DFT results

| Crystal | Space group | Case | Theory | Remark | Result |
|---|---|---|---|---|---|
| Ba₂In₂O₅ | No. 15 | Zn_{In} center, 1-in-8 replacement | r2SCAN | - | net spin magnetization integrated over the cell 1 Bohr magnetons; maximum atom-resolved spin moment 0.485 Bohr magnetons |
| MoVS₂Se₂ | No. 187 | Sb_{Mo} center, 1-in-4 replacement | rVV10 | doubtful | net spin magnetization integrated over the cell 3.514 Bohr magnetons |
| ZrMn₆AlSn₅ | No. 187 | neutral Al_{Sn} center (site 3 of 4), calculated in a cell of 39 atoms | WC | doubtful | net spin magnetization integrated over the cell 37.01 Bohr magnetons |
| elpasolite Rb₂NaErF₆ | - | Lu_{Er} center, 1-in-4 replacement | PBEsol | - | net spin magnetization integrated over the cell 9 Bohr magnetons; maximum atom-resolved spin moment 2.895 Bohr magnetons |